First-principles data

Ti4BiSb3 (space group R3) was studied in r2SCAN, where its average volume per atom equals 20.1 Å^3/atom.
An isolated sheet of CrPS₄ (space group C2/m) (1 layer) was studied in HSE06, where its IP equals 6.64 eV.
iridium silicide (Ir₃Si₂) (space group P3̄m1) was studied in r2SCAN, where its ΔHf equals -0.68 eV atom⁻¹.
The neutral point defect Pdᵢ in Sr-Pd-In compound SrPd₆In₆ (space group C2/m) (26-atom cell) was studied in vdW-DF2, where its electronic DOS in a window of about ±0.4 eV centered on the Fermi energy equals 0.449 states/eV per atom.
MgAgAs-type NiErSb was studied in HSE06 (remark: doubtful), where its calculated band gap equals 0.26 eV.
The (1 1 0) facet of CsCl-type CdLu (space group Pm3̄m) (15.3 Å film) was studied in rev-vdW-DF2 (remark: doubtful: it includes the strain energy of another functional's geometry), where its surface energy γ equals 1.23 J/m².
Within HSE06, the neutral point defect V_Hf (site 1 of 2) in hafnium tantalum carbide (Hf₃Ta₂C₅) (space group C2/m) (30-atom cell) is found to have an electronic DOS in a window of about ±0.4 eV centered on the Fermi energy of 0.134 states/eV per atom.
The (11-20) surface of Li2PbF6 (space group P-31m) (10.1 Å film) was studied in HSE06, where its calculated direct gap Eg,dir equals 2.201 eV.
The neutral point defect Cu_Ir in iridium cobalt copper silicide (IrCoCuSi) (space group F4̄3m) (32-atom cell) was studied in r2SCAN, where its electronic DOS in a window of about ±0.4 eV centered on the Fermi energy equals 0.527 states/eV per atom.
Within PET-MAD-S 1.6 (machine-learned potential), Sc4MoAl3 (space group I4/mmm) is found to have a ΔHf of -0.40 eV atom⁻¹.
The neutral point defect V_Ir in iridium nickel selenide (IrNiSe₄) (space group C2/m) (36-atom cell, from the pure elements) was studied in HSE06+D3(BJ) (remark: doubtful: it includes the strain energy of another functional's geometry), where its formation energy E_f equals 2.49 eV.
The (101̄0) facet of Ni-Al compound Ni₅Al (space group P6̄2m) (7.4 Å film) was studied in LDA, where its electronic DOS in a window of about ±0.2 eV centered on the Fermi energy equals 1.609 states/eV per atom, its spin polarisation near the Fermi level equals -54.15 % and its largest atomic spin magnetic moment equals 0.352 μB.
The point defect Sn_Pd in CsCl-type AlPd (1 in 16) was studied in r2SCAN, where its unit cell dimension a equals 3.075 Å, its ⟨d⟩ from the doped site to its 8 NNs equals 2.807 Å and its ΔV_atom/V_atom equals 2.294 %.
the Ti-Pd-Au compound TiPd₂Au₄ (space group C2/m) was studied in HSE06, where its electronic DOS in a window of about ±0.4 eV centered on the Fermi energy equals 0.371 states/eV per atom.
Within PBEsol, the Sr-Ga compound Sr₃Ga₄ (space group Immm) is found to have an average volume per atom of 27.9 Å^3/atom.
Within r2SCAN+rVV10, the (1 1 0) facet of Ti-Nb-In compound Ti₂NbIn (space group Fm3̄m) (9.2 Å film) is found to have a WF of 4.43 eV.